Calculations on a (10-10)-oriented KRhSe2 surface in P-3m1, No. 164 (slab thickness = 9.9 Å) with LAK (remark: doubtful: it includes the strain energy of another functional's geometry) yield a surface energy σ of 0.46 J/m^2.